DFT results

Formula	Space group	Case	Theory	Mean distance to the nearest neighbour [Å]	Distance between the film's outermost nuclei [Å]	Shortest distance between two atoms [Å]
Ta3Mo	Pmma	(100) surface plane, 6.9 Å thick film	r2SCAN meta-GGA	2.759	4.614	2.732
matlockite-type gadolinium oxide chloride	-	(100) surface plane, 3.9 Å thick film	DFT (PBEsol)	2.396	2.968	2.173
NaGeBiTe3	P3m1	(11-20) surface plane, 10.8 Å thick film	HSE06 hybrid DFT	2.876	8.950	2.627
Sc4Ru3Si	P4/mmm	(110) surface, 11.4 Å film	r2SCAN meta-GGA	2.693	9.798	2.579
Ti2Mo2Ru	I4/mmm	(110) surface plane, 4.4 Å thick film	r2SCAN meta-GGA	2.470	2.043	2.456
Pt3Pd2Cu	P-3m1	(10-10) surface plane, 7.1 Å thick film	r2SCAN meta-GGA	2.641	6.072	2.563
LaNiSiN	P4/nmm	(100) surface plane, 3.8 Å thick film	r2SCAN meta-GGA	2.039	2.111	1.801
ZrTiGe	I4/mmm	(001) surface plane, 22.3 Å thick film	r2SCAN meta-GGA	2.733	19.83	2.695